- o-HfO₂ in Pca2₁, C_O, charge +1, spin 1/2, on the O site with 4 Hf at a mean 2.18 Å, about C1 symmetry, nucleus: Hf with 6 O at 2.05 to 2.25 Å and 1 C at 2.36 Å, 2.36 Å from the atom with the most spin: DD-PBE0 on HSE06 geometries (remark: the electron may be partly the host's own; the isotropic part lacks core polarization) isotropic component of the ¹⁷⁷Hf hyperfine tensor 77.8 MHz, axial part (A∥ − A_iso)/2 of the ¹⁷⁷Hf hyperfine tensor 8.10 MHz